Relaxed structures from a DFT study of N on O's site next to N on O's site in GeO2 (P3121)

They can include metastable forms, forms that only their symmetry keeps from distorting, and reference structures, such as a clean host or a free molecule. Many lattices were held, and may come from another functional. Learned potentials proposed many of the starting structures, and made any amorphous part.

A supercell with the defect (42 Ge, 2 N and 82 O atoms, charge -1, net moment 1 μB), relaxed in HSE06:
126
Lattice="-2.4936 4.3191 -11.3491 12.4682 -4.3191 0 -9.9746 -8.6383 0" pbc="T T T"
Ge -6.127 -1.974 -11.32
Ge 3.853 -1.944 -11.34
O -9.247 -4.753 -10.855
O 0.777 -4.719 -10.87
O -4.239 -4.733 -10.829
O -6.742 -0.431 -10.811
O -1.755 -0.421 -10.825
O 3.25 -0.405 -10.811
O 8.242 -0.405 -10.842
O -3.742 -7.339 -9.99
O 1.247 -7.341 -10.004
O -6.289 -3.055 -9.964
O -1.279 -3.045 -10.001
O 3.719 -3.015 -9.972
O -3.76 1.312 -9.977
O 1.255 1.313 -9.96
Ge -0.241 -4.351 -9.494
Ge -10.207 -4.318 -9.464
Ge -2.742 0.007 -9.453
Ge -5.225 -4.331 -9.447
Ge 4.738 -4.318 -9.442
Ge 2.289 0.023 -9.418
Ge 7.286 0.027 -9.441
O -1.189 -5.711 -9.024
O -6.213 -5.649 -8.91
O 3.713 -5.613 -8.909
O -3.779 -1.278 -8.921
O 1.248 -1.27 -8.912
O 6.247 -1.286 -8.946
O -1.253 3.017 -8.936
O -1.696 -8.22 -8.085
O -9.168 -3.925 -8.123
O -4.228 -3.888 -8.092
O 0.756 -3.893 -8.141
O 5.743 -3.889 -8.086
O -1.743 0.423 -8.089
O 3.305 0.419 -8.06
Ge 3.865 -6.703 -7.553
Ge -3.623 -2.355 -7.558
Ge 1.347 -2.373 -7.562
Ge 6.367 -2.349 -7.575
Ge -1.123 1.958 -7.56
Ge -6.018 -6.691 -7.517
Ge -1.089 -6.657 -7.52
O 0.622 -6.987 -7.183
O -6.949 -2.596 -7.057
O -1.974 -2.556 -7.066
O -4.383 -6.878 -7.008
O 2.991 -2.616 -7.044
O 7.997 -2.608 -7.036
O 0.517 1.709 -7.045
O 0.514 -10.358 -6.185
O 3.027 -6.106 -6.154
O -6.943 -6.045 -6.183
O -4.473 -1.712 -6.179
O 0.498 -1.693 -6.2
O 5.495 -1.716 -6.205
N -1.742 -5.901 -6.081
Ge -8.584 -6.282 -5.682
Ge 1.331 -6.311 -5.744
Ge 6.354 -6.279 -5.666
Ge -3.422 -6.182 -5.674
Ge 3.857 -1.955 -5.687
Ge -1.137 -1.947 -5.665
Ge 8.845 -1.943 -5.663
N 0.683 -4.677 -5.298
O 3.264 -9.064 -5.166
O -4.246 -4.705 -5.166
O 5.734 -4.736 -5.156
O -1.752 -0.398 -5.159
O 3.241 -0.42 -5.164
O -1.755 -9.055 -5.147
O 1.209 -7.365 -4.342
O -8.735 -7.343 -4.305
O -3.76 -7.277 -4.306
O -6.266 -3.016 -4.291
O -1.319 -2.967 -4.266
O 3.722 -3.016 -4.309
O 8.705 -3.014 -4.294
Ge -2.753 -8.584 -3.796
Ge 2.251 -8.64 -3.812
Ge -5.228 -4.33 -3.799
Ge -0.326 -4.344 -3.833
Ge 4.749 -4.314 -3.783
Ge 9.728 -4.32 -3.782
Ge 2.263 -0.007 -3.783
O 1.248 -9.96 -3.288
O -6.267 -5.617 -3.259
O 3.717 -5.603 -3.25
O 8.695 -5.613 -3.255
O 1.238 -1.305 -3.263
O 6.209 -1.266 -3.266
O -1.393 -5.532 -3.145
O 0.738 -3.926 -2.485
O -6.709 -8.234 -2.419
O -1.743 -8.213 -2.417
O 3.233 -8.216 -2.432
O -4.274 -3.904 -2.398
O 5.749 -3.885 -2.423
O 10.723 -3.911 -2.409
Ge 1.374 -11.008 -1.904
Ge -6.097 -6.692 -1.904
Ge -1.156 -6.676 -1.864
Ge 3.848 -6.686 -1.892
Ge -3.636 -2.373 -1.893
Ge 1.353 -2.41 -1.919
Ge 6.358 -2.34 -1.906
O 3.014 -11.245 -1.387
O -4.459 -6.922 -1.371
O 0.502 -6.901 -1.391
O 5.486 -6.91 -1.362
O -2 -2.611 -1.364
O 2.99 -2.648 -1.368
O 7.992 -2.588 -1.375
O -4.489 -10.353 -0.532
O 0.514 -10.334 -0.548
O -6.949 -6.051 -0.525
O 2.993 -6.039 -0.518
O 7.985 -6.036 -0.517
O 0.506 -1.754 -0.541
O -1.976 -6.092 -0.438
Ge -1.117 -10.585 -0.003
Ge 3.873 -10.589 -0.017
Ge 1.352 -6.278 -0.004
Ge 3.849 -1.972 -0.009
Ge -1.134 -1.948 -0.007
